DFT results

HSE06 on r2SCAN geometries run on amorphous InGaZnO₄ cooled from the melt at 270 K/ps, In atom (bonded to 6 O; 2.33 Å from the defect) at an O vacancy holding two H (charge +2; as one H on metal and a hydroxyl; the missing O was bonded to 1 In, 1 Ga and 2 Zn; nearest metals Ga at 1.8 Å, Zn at 2.1 Å, In at 2.3 Å, Zn at 2.5 Å and Zn at 3.3 Å) (remark: such values missed their lab check, which had only other elements; a learned potential made the glass) finished: quadrupole coupling C_Q of ¹¹⁵In = 200 MHz
r2SCAN+rVV10 run on amorphous SiO₂ surface with OH at an areal density of 4.1 nm⁻², Si atom (in C2H6Si; bonded to 2 C, and to 2 O of the surface) of the adsorbed product of the step O-H* + O-SiMe2(NMe2)* → (O)2SiMe2* + HNMe2 (earlier: SiMe2(NMe2)2 binds at O-H and loses NMe2 as HNMe2), surface coverage 0.69 nm⁻² (remark: one small patch, and a learned potential made the glass; the surface is metastable, as it has a lower form; the product may have lower forms) finished: shortest bond length Si-C = 1.84 Å, longest bond length Si-C = 1.85 Å, shortest bond length Si-O (to the surface) = 1.65 Å, longest bond length Si-O (to the surface) = 1.68 Å, height above the adsorbate-free surface's top heavy atom = 0.6 Å
r2SCAN+rVV10 run on dicobalt hexacarbonyl tert-butylacetylene adsorbed on bare Co(0001), adsorbed without dissociation, 0.68/nm² (remark: this method missed its lab check) finished: adsorption energy (negative if bound) = -4.58 eV
B2GP-PLYP-D3(BJ)//ωB97X-D3(BJ) run on HfBr⁻ + Cl dissociation channel of electron attachment to an isolated HfClBr molecule (remark: not checked against measurements) finished: thermochemical threshold energy at 0 K = 4.71 eV
RPBE//rev-vdW-DF2 run on the reaction RuH(PF2)2* → Ru(PF2)2* + H* on Ru(0001) (remark: this method puts whole depositions too far uphill) finished: reaction energy (each species adsorbed separately) = -0.20 eV
DFT (r2SCAN) run on Si (Fd3̄m), hydrogen interstitial at the extrinsic Frank partial, Burgers vector 1/3⟨111⟩, line along ⟨110⟩, fault plane (111), core structure: 5/7 ring, with every atom fourfold, one defect per 15.4 Å of line finished: distance from H to its nearest atom (at the core, charge 0) = 1.72 Å, Löwdin charge of H (at the core, charge 0) = -0.08 e, Hirshfeld moment of H (at the core, charge 0) = 0.03 μB, distance of its best site from the core's centre (charge 0) = 2.9 Å, excess Voronoi volume of its best site in the clean core (charge 0) = 5.5 %
HISS run on germanium dangling bond with three silicon neighbors near the interface between SiO₂ and relaxed Si₀.₇₅Ge₀.₂₅(001), 0.5 Å into the Si0.75Ge0.25 from interface 2, total charge +1, reaction: Ge-H + H in a bond of the channel → bare Ge + H2 (remark: one path at one site in one model; the same calculation in HSE06 missed its lab check) finished: energy of the transition state relative to the neutral dangling bond alone, H2 in the gas and a hole at the valence edge of Si0.75Ge0.25 = 0.89 eV, energy of the final state relative to the neutral dangling bond alone, H2 in the gas and a hole at the valence edge of Si0.75Ge0.25 = 0.05 eV
ωB97X-D3(BJ) run on gaseous ReF6⁻, triplet, anion of: rhenium hexafluoride finished: Hirshfeld charge on the Re atom = 0.64 e, least positive Hirshfeld charge on one F atom = -0.32 e, most positive Hirshfeld charge on one F atom = -0.25 e, Hirshfeld spin population on the Re atom = 1.54, lowest Hirshfeld spin population on one F atom = 0.06, highest Hirshfeld spin population on one F atom = 0.12
HISS run on β-Si₃N₄ (P6₃/m), Os at the Si position (OsSi), μ_tot(q = 0) = 0 μB, μ_tot(q = -1) = 1 μB (remark: such values missed their lab check) finished: vertical emission energy if radiative (electron capture at charge 0) = 1.88 eV, vertical photoionization energy (electron release from charge -1) = 3.62 eV, vertical emission energy if radiative (hole capture at charge -1) = 3.00 eV, vertical photoionization energy (hole release from charge 0) = 4.75 eV
r2SCAN+rVV10 run on a free-standing (101) film of 8 cation layers cut from polar orthorhombic (Pca21) Hf0.5Zr0.5O2, polar axis c, Hf and Zr in alternate planes, with 2 × (O replaced by 2 F) on each face per 37 Å² cell (remark: not checked against measurements; it may have no barrier to the lower form; only metastable) finished: mean bond length of F bound to 1 cation (at the polarization's positive face) = 1.89 Å, mean Bader charge of F bound to 1 cation (at the polarization's positive face) = -0.68 e, mean bond length of F bound to 2 cations (at the polarization's positive face) = 2.17 Å, mean Bader charge of F bound to 2 cations (at the polarization's positive face) = -0.76 e, mean bond length of O bound to 3 cations (at the polarization's positive face) = 2.09 Å, mean Bader charge of O bound to 3 cations (at the polarization's positive face) = -1.28 e
r2SCAN+rVV10 run on clean Cu(111) surface, bis(cyclopentadienyl)cobalt adsorbed on a full inhibitor layer of butanethiol (bound by BuSH → C4H9S* + ½ H2; 6.1 per nm²), 1.48 nm² surface unit cell (remark: not checked against measurements) finished: molecular adsorption energy (negative if bound) = -0.33 eV
DFT (r2SCAN) run on HfO₂ (P2₁/c), monoclinic baddeleyite, a < b < c, β = 100°, under (100) biaxial tension with equal in-plane strains and zero out-of-plane normal stress finished: strain energy (at 5.2% biaxial strain) = 73.1 meV/atom, strain energy (at 5.5% biaxial strain) = 69.5 meV/atom, strain energy (at 6% biaxial strain) = 64.7 meV/atom